Computed values

* Cs4Pb3F10 [I4/mmm, tetragonal]: r²SCAN calculated SOC-corrected minimum direct gap 2.43 eV
* PbCeTeO6 [P-31c]: r²SCAN calculated SOC-corrected minimum direct gap 1.41 eV
* BiBS3O12 [C2/c, monoclinic]: r²SCAN calculated SOC-corrected minimum direct gap 3.92 eV
* SrCI [C2/m, monoclinic]: r²SCAN+rVV10 calculated SOC-corrected minimum direct gap 2.98 eV
* CsSb4O6Br [P6/mmm, hexagonal]: r²SCAN+rVV10 calculated SOC-corrected minimum direct gap 3.25 eV
* Cs2Zn3Te4 [Ibam, orthorhombic]: r²SCAN+rVV10 calculated SOC-corrected minimum direct gap 1.94 eV
* TlZnI3 [P1]: r²SCAN+rVV10 calculated SOC-corrected minimum direct gap 2.93 eV
* LiSrSb [Pnma, orthorhombic]: r²SCAN+rVV10 calculated SOC-corrected minimum direct gap 0.84 eV
* Sn4OSe3 [Pmn21, orthorhombic]: r²SCAN+rVV10 calculated SOC-corrected minimum direct gap 1.18 eV
* tin dioxide [Pnma, orthorhombic]: r²SCAN calculated SOC-corrected minimum direct gap 2.17 eV [experimental value: SnO2 (P42/mnm): band gap 3.6 eV (bulk)]
* TlPbSeI [R3m, rhombohedral]: r²SCAN+rVV10 calculated SOC-corrected minimum direct gap 0.88 eV
* Tl3HfSb3Se8 [R-3m, rhombohedral]: r²SCAN+rVV10 calculated SOC-corrected minimum direct gap 0.33 eV
* KMgI2Cl [P21/m, monoclinic]: r²SCAN+rVV10 calculated SOC-corrected minimum direct gap 4.15 eV
* C10H7Cu3I2N2S [C2/m, monoclinic]: r²SCAN+rVV10 calculated SOC-corrected minimum direct gap 1.57 eV
* La3SbO7 [P-1, triclinic]: r²SCAN calculated SOC-corrected minimum direct gap 3.89 eV
* KH2SeI [Pmma, orthorhombic]: r²SCAN+rVV10 calculated SOC-corrected minimum direct gap 3.90 eV